tetragonal CdMgO2 in P4/mmm
functional: r²SCAN+rVV10
remark: doubtful: it includes the strain energy of another functional's geometry
mixing energy relative to MgO and CdO in the Fm-3m structure: 169.2 meV atom⁻¹